First-principles data

We ran PET-OMat-S (machine-learned potential) on Zr4Ni4LiAg (P4/mnc) and found that its transverse speed of sound in a polycrystal is 2.413 km/s and its elastic Debye temperature is 315.4 K.